Calculated properties

Crystal, Case, Method, Remark, Result
amorphous HfO2 with 6.7 F atoms/nm², "Cl atom (bonded to Hf, and to Hf of the surface) of intact adsorbed HfCl4, adsorbed at an areal density of 0.84/nm²", r2SCAN ΔSCF on r2SCAN+rVV10 geometries, "its lab check passed, but had no case like this; one small patch, and a learned potential made the glass; the surface is metastable, as it has a lower form; a bond of the surface opens", "Cl 2p3/2 core-level binding energy (CLBE, from the surface's pre-adsorption vacuum level, aligned to one measured peak) 204.19 eV"
α-cristobalite SiO2 (101) with silanol number αOH = 4.9 nm⁻² (single silanols), "Cl atom (bonded to W; one of 2 alike) of intact adsorbed WO2Cl2, adsorbed at an areal density of 0.61/nm²", HSE06 ΔSCF on r2SCAN+rVV10 geometries, "its lab check passed, but had no case like this", "Cl 2p3/2 core-level binding energy (CLBE, from the surface's pre-adsorption vacuum level, aligned to one measured peak) 205.71 eV"
OH-terminated m-ZrO2(-111) (4.5 bridging OH nm⁻²), "Cl atom (bonded to Si) of intact adsorbed SiH2Cl2, adsorbed at an areal density of 0.75/nm²", r2SCAN ΔSCF on r2SCAN+rVV10 geometries, "its lab check passed, but had no case like this; at best metastable, as a reacted form is lower; a bond of the surface opens", "Cl 2p3/2 core-level binding energy (CLBE, from the surface's pre-adsorption vacuum level, aligned to one measured peak) 202.92 eV"
bare Rh(111), "Cl atom (bonded to Mo, and to Rh of the surface; one of 2 alike) of intact adsorbed MoCl5, coverage 1.01 per nm²", PBEsol ΔSCF on r2SCAN+rVV10 geometries, "its lab check passed, but had no case like this; includes a rearrangement of the slab", "Cl 2p3/2 binding energy (referenced to the Fermi level, calibrated to one measured line) 198.50 eV"
hydroxylated (0001) slab of wurtzite ZnO (bridging OH: 5.6 nm⁻²), "Cl atom (in Cl4Ta; bonded to Ta; Cl-Ta 2.33 Å; one of 2 alike) of reacted TaCl5 (split into Cl4Ta (on O and Zn) and Cl (on Zn)), adsorbed at an areal density of 0.92/nm²", r2SCAN ΔSCF on r2SCAN+rVV10 geometries, "its lab check passed, but had no case like this; the slab has an unscreened polarization field; the slab's own field lowers the top's lines by roughly 0.2 eV against the substrate's; other products may be lower", "Cl 2p3/2 core-level binding energy (CLBE, from the surface's pre-adsorption vacuum level, aligned to one measured peak) 201.89 eV"
Ir(111) with a quarter monolayer of O adsorbed at fcc hollows in a (2×2) pattern, "Cl atom (bonded to S; one of 2 alike) of intact adsorbed SOCl2, adsorbed at an areal density of 0.98/nm²", r2SCAN ΔSCF on r2SCAN+rVV10 geometries, "at best metastable, as a reacted form is lower", "Cl 2p3/2 binding energy (referenced to the Fermi level, calibrated to one measured line) 197.91 eV"
clean (0001) surface of hexagonal La2O3, "Cl atom (bonded to Hf, and to 2 La of the surface) of intact adsorbed HfCl4, adsorbed at an areal density of 0.83/nm²", r2SCAN ΔSCF on r2SCAN+rVV10 geometries, "its lab check passed, but had no case like this; a little less sure, as it converged slowly", "Cl 2p3/2 core-level binding energy (CLBE, from the surface's pre-adsorption vacuum level, aligned to one measured peak) 203.38 eV"